| formula | space group | system | expt. | functional | remark | result |
|---|---|---|---|---|---|---|
| Si-III | - | uniaxial strain ∥ [001]: +1.5% | - | SG4 | doubtful: differences from other cells or methods may come from unequal k-meshes, smearings or other settings | softest optical mode frequency at q = 0 (negative if unstable) 136.8 1/cm |
| anatase-type ZrO2 | - | - | ZrO2 (phase not stated): static permittivity 25 (approximate value) | PBEsol | - | static relative permittivity 15.6 |
| HfSn3SSe7 | P3m1 | +2.4% biaxial strain in the (0001) plane | - | B3LYP | - | theoretical lowest direct bandgap 1.794 eV |
| wurtzite AlN | P63mc | +1% [0001] uniaxial strain, lateral dimensions fixed | unstrained AlN (adamantine, P63mc): band gap 6.2 eV (300 K) | DD-r2SCANH | - | theoretical lowest direct bandgap 6.613 eV |
| Sn2S3 | C2/m | - | - | rVV10 | - | DOS within ~0.4 eV of E_F 0.430 states/eV per atom; maximum zone-centre vibrational frequency of the computational cell 268.5 1/cm |
| MoSi2-type Ti2Zn | I4/mmm | - | - | PBEsol | - | room-temperature resistivity 48.8 uOhm cm |
| Ba3 O9 Sc2 Zr1 | P-3m1 | +4.5% biaxial strain in (11-20), no Poisson relaxation | - | r²SCAN | - | theoretical band gap 0.00 eV |
| Al2 Nb1 Ti3 W2 | I4mm | - | - | PET-OMAD-S (machine-learned potential) | - | E_f -0.25 eV atom⁻¹ |
| Al1 B1 N2 | P3m1 | (0001) biaxial strain, ε = +0.5% | - | HSE06 | - | theoretical lowest direct bandgap 6.472 eV |
| C2 K1 Pd1 Rb1 | P3m1 | - | - | PET-OMAD-S (machine-learned potential) | - | volume 24.7 Å^3/atom |
| Ba1 Cu2 O4 | I41/a | - | - | AM05 | - | volume 13.3 Å^3/atom |
| B4 Nb1 Zr1 | Pmma | 2/2 superlattice | - | r²SCAN | - | electron-phonon coupling constant λ 0.559; 300 K electron mean free path 7.974 nm |